First-principles data

tetragonal Li4IrGa2 [I4/mcm, No. 140], spin-unpolarized
functional: DFT-r2SCAN
average volume per atom: 19 Å³/atom

trigonal TaVC [P3m1, No. 156]
functional: DFT-r2SCAN
average volume per atom: 12 Å³/atom

WICl [P1], no spin
functional: r2SCAN+rVV10
average volume per atom: 28 Å³/atom

monoclinic Mn3Pd7O20 [P2/m, No. 10]
functional: r2SCAN+U
average volume per atom: 11 Å³/atom

monoclinic OH2I2 [P2_1, No. 4]
functional: r2SCAN+D4
average volume per atom: 23 Å³/atom

tetragonal TiCu2 [I4/mmm, No. 139]
functional: DFT-PBEsol
average volume per atom: 13 Å³/atom

monoclinic Na2Mn4Cl11 [C2/m, No. 12]
functional: r2SCAN+U
average volume per atom: 24 Å³/atom

hexagonal Mn3Fe2Si3 [P6_3/mcm, No. 193]
functional: DFT-r2SCAN
average volume per atom: 12 Å³/atom